Computed values

MgBeZn2O4 (space group I-42m) was studied in DFT-HSE06, where its calculated widest gap near the Fermi level equals 3.960 eV and its calculated gap between filled and empty levels equals 3.960 eV.